First-principles data

At the MS-B86bl level, F on the N site in NbO-type molybdenum mononitride (1 of 12 replaced) shows a density of electronic states g(E) within roughly 0.4 eV on either side of the Fermi level of 0.392 states/eV per atom.
According to HSE06, Y on the Pu site (next to 6 B, 2 Pu and 12 Rh) in Pu₂Ir₃Rh₃B₄ (P6/mmm) (1 of 4 replaced) has a density of electronic states g(E) within roughly 0.4 eV on either side of the Fermi level of 0.482 states/eV per atom, a spin polarisation in the vicinity of the Fermi level of 45.37 %, a M_tot per cell of 13.74 Bohr magnetons and a maximum local spin moment of 4.928 Bohr magnetons.
According to PET-OMat-S (machine-learned potential), Hg₆Cd₂SeS₃Te₄ (Pm) has a cell volume per atom of 32.1 Å^3/atom.
At the mBEEF level, Bi substituting for Hg in stannite Cu2HgSiTe4 (I-42m) (1 in 5) (remark: doubtful: it includes the strain energy of another functional's geometry) shows a ΔE_sub of 1.36 eV.
According to HSE06, Se on the S site (next to 2 Cr, 1 Ga and 1 Ti) in Ti₂Cr₂GaS₈ (Imm2) (1 of 16 replaced) (remark: doubtful: it includes the strain energy of another functional's geometry) has a ΔE_sub of 0.32 eV.
According to HSE03, CrHfCN (P3m1) has a maximum local spin moment of 2.693 Bohr magnetons.
According to r2SCAN, Sc₂Ge₂Te₅ (Cm) has a unit-cell parameter a of 13.34 Å, a lattice constant b of 5.923 Å, a c of 9.430 Å, a ρ of 5.486 g/cm3, a mean NN distance of 2.816 Å and an interaxial angle β in the conventional cell of 134.8 degrees.
According to r2SCAN, a (010) film of InBi (about 8 Å thick (on the ordered crystal's own axes)) (remark: doubtful) has a density of electronic states g(E) within roughly 0.2 eV on either side of the Fermi level of 0.530 states/eV per atom.
According to PBEsol, Sr₄Ta₃NbO₁₄ (Amm2) has a cell volume per atom of 13.9 Å^3/atom.
At the r2SCAN level, Pb on the Mo site in Mo₂Cr₃Fe (R-3m) (1 of 8 replaced) (remark: doubtful: the cells may be in different spin or electronic states, so their differences needn't come from the stated change) shows a ΔE_sub of 0.26 eV.
According to r2SCAN+SOC, a neutral Ca vacancy in Ba3CaGa3 (P63/mmc) (42-atom cell) has a density of electronic states g(E) within roughly 0.4 eV on either side of the Fermi level of 0.592 states/eV per atom.
According to PBEsol+DMFT, D019 WCo₃ has a max. long-lived d moment (PM state) of 0.228 Bohr magnetons and a maximum short-time (τ = 0) d-shell moment of 1.463 Bohr magnetons.
According to LDA, a Hf₂ZnC(10-10) slab (P6₃/mmc) (11.2 Å slab) has a density of electronic states g(E) within roughly 0.2 eV on either side of the Fermi level of 0.726 states/eV per atom.
According to HSE06, a Ba₂SnTe₃(11-20) slab (P-3m1) (4.8 Å slab) has a conduction band minimum below the vacuum level of 2.12 eV.
At the r2SCAN+SOC level, VMo₂ (I4/mmm) shows a density of electronic states g(E) within roughly 0.4 eV on either side of the Fermi level of 0.546 states/eV per atom.
At the HSE06 level, Ni on the Pt site in Ta₄Pt (I4/m) (1 of 5 replaced) shows a ΔE_sub of 1.91 eV.